Within r²SCAN, the (10-10) surface of LiYCu2P2 [P-3m1] (3.4 Å film) is found to have a mean distance to the nearest neighbour of 2.345 Å, a distance between the film's outermost nuclei of 2.222 Å and a shortest distance between two atoms of 2.233 Å.
The (0001) face of tin ditelluride [P-3m1] (11.3-Å-thick slab) was studied in GGA-PBEsol, where its mean distance to the nearest neighbour equals 2.987 Å, its distance between the film's outermost nuclei equals 8.883 Å and its shortest distance between two atoms equals 2.966 Å.